{"compound": "W(110), with half a layer of O in threefold hollows (2×1)", "system": "surface W atom (bonded to 2 O and 10 W, and to C of the adsorbate; 1.2 Å below the adsorbate-free surface's top heavy atom) beside reacted Mo(CO)6 (split into C5MoO5 (on O) and CO (on W)), coverage 0.88 per nm²", "method": "r2SCAN on r2SCAN+rVV10 geometries", "remark": "other products may be lower", "W Bader charge (ground state) [e]": 0.69, "Bader charge on W in the core-hole state, including the charge of the hole [e]": 0.14}